Computed values

Within DFT-PBEsol, HZO [Cmmm] (remark: without LO-TO splitting) is found to have a highest Γ-point phonon frequency of 784 cm⁻¹.

In₂GaAlSe₆ [R3] was studied in DFT-PBE (remark: without LO-TO splitting), where its highest Γ-point phonon frequency equals 262 cm⁻¹.